bare buckled-dimer Ge(100), p(2×2) cell, following HF adsorption to 3.1 × 10¹⁴ molecules cm⁻², removal of one surface atom as GeF(g), 1.28 nm² surface cell | RPBE//r2SCAN+rVV10 (remark: not checked against measurements; an upper bound) | removal energy at the easiest site found, with any ligands taken from the surface 3.63 eV
wurtzite AlN co-doped with Zn (16.7% of cation sites) and Si (16.7% of cation sites), stress-free, Al32Zn8Si8N48 SQS supercell, one configuration, monodomain | r2SCAN+rVV10 (remark: this method missed its lab check) | d33 4.1 pm/V | d31 -1.8 pm/V | d15 -2.8 pm/V | d33,f (clamped film, along c) 3.07 pm/V
gaseous Ti(CF3)Cl3 | PBE0-D3(BJ) | dipole moment 1.51 D | HOMO energy, E_HOMO -9.23 eV | calculated HOMO–LUMO gap 5.38 eV | zero-point energy (ZPE) 46.2 kJ mol⁻¹ | standard molar entropy S°_m(298 K) 423 J/(mol K) | harmonic vibrational frequency of the most intense IR band 1125 1/cm
otherwise H-covered Si(001)-2×1, with its top three layers of Ge, reaction Cl* + H* → HCl(g) (recombinative desorption) at neighbouring atoms of two dimers in one row (Ge-Cl and Ge-H), 2.36 nm² surface cell | r2SCAN+rVV10 (remark: not checked against measurements) | ΔE_rxn (separated products) 2.38 eV | reaction energy with products still adsorbed 2.42 eV | E_des of the gaseous product -0.04 eV
titanium-doped Hf0.5Zr0.5O2 in the polar Pca2_1 phase, Ti on 3.12% of cation sites, 0 GPa, Zr16Hf15TiO64 quasirandom supercell, single configuration, single domain, 1-axis on the long axis, 3-axis on the polarization vector as defined from cubic fluorite | PBEsol (remark: not checked against measurements) | C44 85 GPa | C55 85 GPa | C66 125 GPa
a-HfO2 slab with 6.7 surface OH per nm², reaction Ru(tmm)(CO)3 → Ru(tmm)(CO)2* + CO (Ru(tmm)(CO)3 = tricarbonyl(trimethylenemethane)ruthenium) at a full inhibitor layer of trimethoxy(propyl)silane (bound by Si(nPr)(OMe)3 + H* → SiC5H13O2* + CH4O; 2.5 per nm²), 1.19 nm² supercell | optB88-vdW//r2SCAN+rVV10 (remark: not checked against measurements; from a constrained structure, not a true saddle; one patch of a glass that a learned potential made) | apparent barrier (transition state vs. separated reactants) 4.40 eV | activation barrier from the adsorbed state 5.07 eV | TS energy on the inhibited surface relative to that on the uninhibited surface, each at its best site 3.82 eV
AlN(0001) with 75% of the top-layer Al atoms terminated by NH2 and 25% by NH3, etch step *Al + *NH2 + HCl(g) → *Al-Cl + NH3(g) (HCl turning NH2 into NH3), 1.00 nm² surface cell | HSE06-D3(BJ)//r2SCAN+rVV10 (remark: not checked against measurements; the polar slab has an unscreened field) | ΔE_rxn (separated reactants → separated products, best site found) -1.14 eV | final-state energy relative to the separated reactants (products still adsorbed) -1.07 eV
amorphous Si3N4 with 4.3 F and 4.3 NH per nm², etch step F2(g) → F (on a further H) + F (on a further N), with the surface's N-H parted, which frees HF (the first reaction of F2 near the Si-N back bond of (*N)SiF3; once the site has reacted with 2 HF), at a site with one Si that starts bonded to F at 1.57, F at 1.58, F at 1.58 and N at 1.67 Å, 1.16 nm² cell | HSE06-D3(BJ)//r2SCAN+rVV10 (remark: not checked against measurements; its edge-sharing tetrahedra may be unusually reactive; one patch of a glass that a learned potential made; one site of one small amorphous model; the surface is metastable, as it has a lower form) | product energy relative to the separated reactants -1.35 eV
low-density amorphous structure of InGaZnO4 at 4.75 grams per cubic centimetre, O atom (bonded to 1 In and 2 Ga; 2.99 Å from the defect) at interstitial H (charge -1; as H on metal; nearest metals In at 1.9 Å, In at 1.9 Å, Ga at 3.2 Å, Ga at 3.2 Å and Zn at 3.3 Å) | r2SCAN (remark: not checked against measurements; a learned potential made the glass; usually not the lowest form at this charge; includes a lasting rearrangement of the glass; without the cell's charged background, about 0.2 eV higher per unit of positive charge; with the core hole its sign may differ) | initial-state O 1s core-level shift (CLS) from the mean O binding energy in the defect-free film -0.33 eV | initial-state contribution to the O 1s binding energy shift, referenced to the same atom with no defect present -0.14 eV
Kr + Sn system (two neutral atoms in free space), spin treatment: unrestricted, state: lowest found | scalar-relativistic MP2 (remark: unlike r2SCAN's) | net number of unpaired spins at a separation of 0.5 Å 2
second transition state of the Si-N bond-breaking wet-etch reaction between aqueous H2SO4 and SiF3-N(SiH3)2 (SiN_x cluster model), 3 further explicit waters, etchant at 1 mol/L, its parts already together, associative path; at this point: H transfer | B3LYP-D4/C-PCM | d(Si–N) for the bond to the leaving group 1.793 Å | imaginary frequency magnitude 1011 1/cm
a-InGaZnO (In:Ga:Zn = 1:2:1), O atom (bonded to 2 In and 1 Ga; 1.62 Å from the defect) at an O vacancy holding two H (charge +2; as one H on metal and a hydroxyl; the missing O was bonded to 1 In, 2 Ga and 1 Zn; nearest metals Ga at 1.7 Å, Ga at 2.2 Å, In at 2.4 Å, Zn at 2.5 Å and Zn at 3.6 Å) | r2SCAN (remark: not checked against measurements; a learned potential made the glass; without the cell's charged background, about 0.2 eV higher per unit of positive charge; with the core hole its sign may differ) | initial-state O 1s core-level shift (CLS) from the mean O binding energy in the defect-free film -0.32 eV | initial-state contribution to the O 1s binding energy shift, referenced to the same atom with no defect present 0.26 eV
B + K system (two neutral atoms in free space), lowest-lying state found, measured from the free-atom dissociation limit | scalar-relativistic ωB97M-V (remark: not checked against measurements) | interaction energy at a separation of 2.2 Å -0.369 eV
amorphous Ga-Zn oxide (Ga:Zn = 5:1), Ga atom (bonded to 4 O at 1.81 to 1.86 Å), defect-free, quenched sample 2 | r2SCAN with semicore states (remark: such values missed their lab check; a learned potential made the glass) | NQCC C_Q for Ga-71 -17.9 MHz
gaseous SeI4, name: selenium tetraiodide | ωB97M-V without VV10//ωB97X-D3(BJ) (remark: not checked against measurements) | static electronic polarizability (αxx + αyy + αzz)/3 30.7 Å³
isolated slab with 6 metal-atom layers built from bulk ferroelectric Pca21 Hf0.5Zr0.5O2 in the (001) orientation, [001] polar axis, alternating Hf/Zr cation planes, F⁻ adsorption on the positive face and F-for-O substitution on the negative face, 3 of each per 53 Å² (1×2) cell | r2SCAN+rVV10 (remark: not checked against measurements; it may have no barrier to the lower form; only metastable) | mid-film polar off-centering as a proportion of bulk, measured along the bulk off-centering direction 163 % | mid-film cation–anion polar displacement (in-plane magnitude) 0.043 Å | surface-normal component of the polar displacement at mid-thickness (cations vs. anions, toward the positive face) 0.473 Å
the gas-phase reaction AlMe2(NMe2) → AlHMe2 + MeN=CH2 | transition-state theory on ωB97M-V//PBE0-D3(BJ) (remark: not checked against measurements; the saddle lies below the separated products) | log10 of the high-pressure-limit rate constant in s⁻¹ at 200 °C -5.1 | log10 of the high-pressure-limit rate constant in s⁻¹ at 300 °C -1.9 | log10 of the high-pressure-limit rate constant in s⁻¹ at 400 °C 0.4
ligand substitution [Ni(H2O)6]²⁺ + C2H2N3⁻ ⇄ [Ni(C2H2N3)(H2O)5]⁺ + H2O in aqueous medium, ligand, in any protonation state: 1,2,3-triazole | ωB97M-V/C-PCM//B3LYP-D4 with no outer waters (remark: the same calculation in ωB97M-V/SMD missed its lab check) | log K for binding at 25 °C 13.5
P4mm BaTiO3(001) ferroelectric capacitor with SrO-terminated SrMoO3(001) top and bottom electrodes in short circuit, 17 cation planes thick, ending in TiO2, cubic perovskite SrMoO3 strained to fit the film, abrupt single-domain model, at the interface that the polarization points away from | r2SCAN+rVV10 (remark: not checked against measurements) | surface density of contacts between the film's Ti and the electrode's Sr 25.4 per nm² | d_min(Ti_film–Sr_electrode) 3.37 Å | average length of interfacial contacts between Ti atoms of the film and Sr atoms of the electrode 3.37 Å | surface density of contacts between the film's Ba and the electrode's Sr 6.4 per nm² | d_min(Ba_film–Sr_electrode) 3.87 Å | average length of interfacial contacts between Ba atoms of the film and Sr atoms of the electrode 3.87 Å
Ge (Fd-3m) substitutionally doped with 1.4×10²¹ cm⁻³ Ga (3.12 at.%), neutral dopants arranged periodically, fixed undoped r2SCAN cell, without spin-orbit interaction, Ec evaluated at L | LAK on r2SCAN geometries (remark: not checked against measurements) | shift of the valence band maximum on doping, referenced to the host atomic cores 0.164 eV | retained spectral weight at the valence band maximum (VBM) 97 % | Ga contribution to the valence band maximum 4.3 % | EC(doped) − EC(undoped) with the host cores aligned 0.120 eV | CBM spectral weight 97 % | Ga contribution to the conduction band minimum 2.0 %
Ca dopant on the Al sublattice at the (10-10)-plane 180° domain wall in wurtzite AlN, zigzag inversion domain boundary (IDB*), charge state q = -1, one defect per 185 Å² of wall | r2SCAN+rVV10 (remark: not checked against measurements; uncorrected for its images' field, which can attract the wall) | defect binding energy at the domain wall, where positive values favour binding 0.146 eV | abs(ΔE) between the two domains 0.000 eV
parallel bilayer of GaS on H-MoTe2 with its upper layer shifted 5/6 of the cell's long diagonal from AbA AbbA stacking, sites lettered from the bottom, anions in capitals, strained to a common lattice, AbA BccB is at 1/3 | r2SCAN+rVV10 (remark: not checked against measurements) | energy relative to AbA BccB stacking 46.94 meV per unit cell | interlayer distance between facing atomic planes 3.776 Å | potential step (top vacuum minus bottom vacuum) 31.3 mV
B at the Σ11 (113)[1-10] symmetric tilt grain boundary in fcc Cu, interstitial occupancy, solute areal density of 3.14×10¹⁴ cm⁻² | LAK + Landauer transport (remark: the same calculation in r2SCAN missed its lab check on pure metals' clean boundaries; may not be converged) | ΔγGB (specific resistance change from the clean GB) 0.225 fΩ m² | specific resistance (resistance × area) 0.292 fΩ m² | electron reflection coefficient R (mean) 24.9 % | Landauer–Büttiker conductance per unit area 0.8511 ×10¹⁵ S/m²
one Mo atom on defective free-standing monolayer 1H-MoS2 (a single V_S in the upper face) under 2% biaxial tension, at the site where it settles coming from above | r2SCAN+rVV10 | net Bader charge of Mo 0.58 e | Hirshfeld moment on Mo 2.08 μ_B | net spin moment 2 μ_B | d_min(Mo-Mo) 2.53 Å